Calculated properties

formula & case & functional & remark & result \\
\hline
a regular Si-O bond near the interface of SiO2 on Si(001) & 0.7 Å into the amorphous SiO2 from interface 1, total charge 0, reaction: among the atoms of Si-O + H2, a step that breaks H-H and forms Si-H and O-H & r²SCAN & one path at one site in one model; a more direct path may be much lower; not checked against measurements & energy of the transition state relative to the neutral site alone and H2 in the gas 2.56 eV \\
isolated neutral Sb–Pb diatomic system & lowest-lying state found, measured from the free-atom dissociation limit & scalar-relativistic PBE0 & not checked against measurements; lacks spin-orbit coupling, which matters here & interaction energy (1.2 Å apart) 150.0 eV; interaction energy (1.3 Å apart) 97.31 eV; interaction energy (1.4 Å apart) 63.53 eV; interaction energy (1.5 Å apart) 41.52 eV; interaction energy (1.6 Å apart) 26.94 eV; interaction energy (1.8 Å apart) 10.52 eV \\
gas-phase reaction GaHI2 → GaI2 + H & - & PBE0-D3(BJ) & not checked against measurements & bond dissociation enthalpy at 298 K 285.6 kJ/mol; reaction entropy at 298 K and 1 bar 117 J/(mol K) \\
NH$_{3}$ adlayer on the Al-terminated RuAl (100) facet & slab area 1.07 × 10⁻¹⁴ cm² per cell & RPBE//rev-vdW-DF2 & not checked against measurements; at best metastable in rev-vdW-DF2; the program warned about an electronic state & mean adsorption energy per adsorbate (negative if bound) (8.4 per nm²) -0.08 eV \\